{"formula": "SbGaTe3", "sg": "No. 11", "case": "2D slab, number of layers: 1", "xc": "LDA", "remark": "doubtful: it includes the strain energy of another functional's geometry", "formation energy [eV/atom]": -0.09}
{"formula": "CoRuMgGe", "sg": "No. 216", "xc": "SevenNet-l3i5 (machine-learned potential)", "formation energy [eV/atom]": -0.22}